Simulation summary

[SevenNet-l3i5 (machine-learned potential)] Li2BiNbS6 (R-3): formation enthalpy = -0.58 eV atom⁻¹
[PET-MAD-S 1.6 (machine-learned potential)] orthorhombic scandium monogermanide (ScGe) (Cmcm, #63): formation enthalpy = -0.90 eV atom⁻¹
[DFT (LDA)] tetragonal ZrZn3 (I4/mmm, #139) (remark: doubtful: it includes the strain energy of another functional's geometry): formation enthalpy = -0.23 eV atom⁻¹
[DFT-PBEsol] Sn3Bi2 (P-3m1): formation enthalpy = 0.08 eV atom⁻¹